With r2SCAN, we obtain for an N vacancy in the near-interface region of a SiO2/Si3N4 heterostructure (6.2 Å into the amorphous Si3N4 from interface 2, at a site bonded to 3 Si) (remark: one site in one model; the glass itself may hold the carrier; a nearby site is lower; a lower state of another sort isn't counted; includes a wider rearrangement of the stack; not converged with the cell's size; the same calculation in HSE06 missed its lab check) a transition level above valence band of amorphous Si3N4 (+3/+1) of 0.00 eV.